DFT results

Compound, System, Theory, Remark, C_Q (e²qQ/h) of ¹⁷O [MHz]
non-crystalline Ga-Zn oxide of metal composition Ga:Zn = 5:1, "O atom (bonded to 1 Ga and 2 Zn; 3.95 Å from the defect) at an O vacancy holding two H (charge 0; as two H on metals; the missing O was bonded to 3 Ga; nearest metals Ga at 1.7 Å, Ga at 1.9 Å, Ga at 2.3 Å, Ga at 3.3 Å and Ga at 3.4 Å)", LAK on r2SCAN geometries, such values missed their lab check; a learned potential made the glass, 5.17